spin-polarised G0W0 from HSE06 gives MnAgF6 (space group P-1, no. 2) a height of the lowest empty d state above the conduction band bottom from one-shot GW on top of HSE06 of 0.00 eV.

r²SCAN predicts that Cu2Rh (space group P-3m1, no. 164) has an enthalpy of formation of 0.04 eV atom⁻¹.

r²SCAN gives FeLa2Sb4 (space group P-42_1m, no. 113) a volumetric mass density of 6.80 g/cc, an energy of cohesion of 4.08 eV atom⁻¹ and a DOS(EF) of 0.425 per eV per atom.

GGA-PBE gives AlCuTi (space group Cmcm, no. 63) a largest atomic magnetic moment of 0.79 μ_B, a saturation magnetisation μ_0M_s of 0.29 T, a modulus of the electron spin polarization P(EF) of 18 % and an energy gain of the FM state over the most stable alternative spin configuration of 13 meV per magnetic atom.

HSE predicts that PtY6I10 (space group P-1, no. 2) has a calculated minimum direct band gap of 1.22 eV and a calculated Eg (with SOC) of 1.06 eV.

HSE predicts that perovskite TaThN3 has a calculated electronic band gap of 0.88 eV.

r2SCAN+rVV10 predicts that CuZnAsSe4 (space group I-4) has a magnetic moment of 0.00 μB per atom.

r2SCAN+U+rVV10 gives MnPoBr6 (space group P-31c, no. 163) a volumetric mass density of 4.85 g/cc and an E_compound − E_competing phases of -10 meV per atom.

GGA-PBE gives BeHfSi (space group P6_3/mmc, no. 194) a modulus of rigidity of 118 GPa and an elastic modulus of 280 GPa.

r²SCAN predicts that CaMgBeN2 (space group P21/c) has an enthalpy of formation of -1.05 eV atom⁻¹.

DD-RSH-CAM gives Al2MgS4 (space group I-4, no. 82) an offset of the lowest direct gap above the band gap calculated with DD-RSH-CAM of 0.08 eV.

r²SCAN gives GdPdPt (space group Pnma) a volumetric mass density of 12.74 g/cc, an E_compound − E_competing phases of 88 meV per atom, an energy of cohesion of 5.57 eV atom⁻¹ and a DOS(EF) of 0.36 per eV per atom.

r2SCAN+U predicts that Ni4BaO8 (space group P-3m1, no. 164) has a calculated electronic band gap of 0.23 eV.

r²SCAN gives V3Sc2Si4 (space group P2_1/c, no. 14) an enthalpy of formation of -0.78 eV atom⁻¹.

r²SCAN predicts that ordered Ga0.5Al0.5SiO3 (space group P1, no. 1) has an enthalpy of formation of -2.72 eV atom⁻¹.

r2SCAN+U gives TaMoO4 (space group I41md) an enthalpy of formation of -2.71 eV atom⁻¹.

r²SCAN predicts that Mg7Ag (space group C2/m) has a magnetic moment of 0.00 μB per atom.

r2SCAN+rVV10 gives EuPO3F (space group P2_1/m, no. 11) an atomic volume of 12.8 Å³/atom.

r²SCAN gives FeRh4Al3 (space group Im-3m) a magnetic moment of 0.00 μB per atom.

r²SCAN gives AuFr2Br5 (space group P4/mmm, no. 123) an enthalpy of formation of -1.12 eV atom⁻¹.

r2SCAN+rVV10 predicts that Be7SiB2C2 (space group P-4m2) has a calculated minimum direct band gap of 0.77 eV.

r²SCAN predicts that AgKF3 (space group Fd-3m, no. 227) has an enthalpy of formation of -1.91 eV atom⁻¹.

r²SCAN predicts that Fe4CoNiIr2 (space group R-3m) has an enthalpy of formation of -0.12 eV atom⁻¹.

r²SCAN predicts that Be4NbZr (space group F-43m, no. 216) has a volumetric mass density of 4.90 g/cc, an E_compound − E_competing phases of 82 meV per atom, an energy of cohesion of 4.70 eV atom⁻¹ and a DOS(EF) of 0.33 per eV per atom.